1. In(SeO₃)Cl (space group Pnma, #62): r2SCAN+rVV10 net spin moment 0.00 μ_B/atom
2. Y₄BiPdSe₃ (space group R3m, #160): r2SCAN+rVV10 mean interband contribution to Im ε between 800 and 2500 nm 26.6, spectrally averaged (700–1350 nm) volume-normalised absorption of a small nanosphere in water 12.1 μm² per μm³, spectrally averaged (400–700 nm) volume-normalised absorption of a small nanosphere in water 24.6 μm² per μm³
3. MgHfS₃ (space group R3c, #161): G0W0 from r2SCAN lowest direct QP gap from one-shot GW starting from r2SCAN 3.16 eV, energy difference between the lowest direct and fundamental quasiparticle gaps (G₀W₀, r²SCAN starting point) 0.16 eV
4. Nb5Si3 (space group I4/mcm), (102) surface: DFT-r2SCAN WF 4.14 eV
5. MnAl₄P₄Se (space group R3m, #160): DFT-HSE06 net spin moment 0.00 μ_B/atom
6. Li2BaW2O8 (space group C2/c): DFT-r2SCAN formation energy per atom -2.59 eV per atom
7. ScHf₂N₂ (space group Immm, #71): DFT-r2SCAN density ρ 10.17 g cm⁻³, formation energy with respect to competing phases 128 meV per atom, cohesive energy (E_coh) 6.86 eV per atom, DOS at the Fermi level 0.46 per eV per atom
8. ordered Hg₀.₂₅Cd₀.₅Zn₀.₂₅Se (space group I-42m, #121): Boltzmann equation in r2SCAN+rVV10 ratio of coherence conductivity κc to total lattice thermal conductivity κL at 300 K (BTE with the r2SCAN functional) 7.68 %, κL,max/κL,min at 300 K (r2SCAN, BTE) 1.07, minimum principal component of κph(300 K) from the BTE at the r²SCAN level 1.35 W/(m K), mean phonon Γ/ω (r2SCAN+vdW, 300 K) 3.6 %, directionally averaged lattice thermal conductivity κL at 300 K from the r2SCAN phonon BTE 1.42 W/(m K)